Simulation summary

1. Be3TeSe2 in Imm2: DD-r²SCANH with spin-orbit coupling offset of the lowest direct gap above the band gap computed with DD-r²SCANH 0.16 eV
2. CuNaS in P213: DFT-PBEsol modulus of elasticity in shear 13 GPa, Young's modulus E 35 GPa
3. Ga3LaCaO7 in Cmm2: DFT-r2SCAN magnetic moment per atom 0.00 μB per atom
4. CoCdS2 (100) in Pna21, slab: large: the study of adsorption in HSE06+D4 (starting from r²SCAN+rVV10's structures) CO adsorption energy (HSE06+D4) -0.86 eV